First-principles data

We ran HSE12 on InAl₄N₃As₂ (R3m) and found that its N(E) within ~0.2 eV of E_F is 0.049 states/eV per atom.
We ran LDA on Sr3Ga2SnPb (Imm2) (on the lattice of Sr3Ga2SnGe) and found that its N(E) within ~0.2 eV of E_F is 0.297 states/eV per atom.
When Ti₂HfSn (Cmcm) (at the lattice parameters of Ti₂TaSn) is calculated with PBEsol, the N(E) within ~0.2 eV of E_F is 0.735 states/eV per atom.
When Ni₄ZnCuAl₂ (Cmmm) is calculated with N12, the N(E) within ~0.2 eV of E_F is 0.379 states/eV per atom.
We ran r2SCAN+rVV10+SOC on NbWMo₄ (Cmmm) and found that its N(E) within ~0.2 eV of E_F is 0.467 states/eV per atom.
When Pt2CdGa (P4/mmm) is calculated with LDA, the N(E) within ~0.2 eV of E_F is 0.267 states/eV per atom.
We ran r2SCAN on Zr₂InN MAX phase (under uniaxial strain of +0.75% in the [0001] direction) and found that its N(E) within ~0.2 eV of E_F is 0.401 states/eV per atom, its strain-induced change in total energy is 0.563 meV/atom and its tension-positive uniaxial stress is 1.312 GPa.
We ran mBEEF on Ni4AlGe3 (Im-3m) and found that its N(E) within ~0.2 eV of E_F is 0.369 states/eV per atom.
When CoNi4 (Immm) is calculated with SOGGA, the N(E) within ~0.2 eV of E_F is 1.301 states/eV per atom, the electron spin polarization in an energy window around E_F is -75.22 % and the maximum local spin moment is 1.710 Bohr magnetons.
We ran HSE06 on HfTaV (Imma) and found that its N(E) within ~0.2 eV of E_F is 1.548 states/eV per atom.
We ran rVV10 on V₂S (P4/nmm) and found that its N(E) within ~0.2 eV of E_F is 0.836 states/eV per atom.
We ran optB88-vdW on Pd₃Au (I4/mmm) and found that its N(E) within ~0.2 eV of E_F is 1.672 states/eV per atom and its ⟨v_F⟩ is 2.274 10⁵ m/s.
When TaZr2Mn (Immm) is calculated with HISS, the N(E) within ~0.2 eV of E_F is 0.628 states/eV per atom and the ⟨v_F⟩ is 3.720 10⁵ m/s.
We ran WC on HfPd2 (I4/mmm) and found that its N(E) within ~0.2 eV of E_F is 0.606 states/eV per atom and its ⟨v_F⟩ is 4.148 10⁵ m/s.
When Zr₃Rh₂In₃ (P6̄2m) is calculated with MS2, the N(E) within ~0.2 eV of E_F is 0.426 states/eV per atom.
When Ti₂NbAu (P4/mmm) is calculated with LDA, the N(E) within ~0.2 eV of E_F is 1.120 states/eV per atom and the ⟨v_F⟩ is 3.113 10⁵ m/s.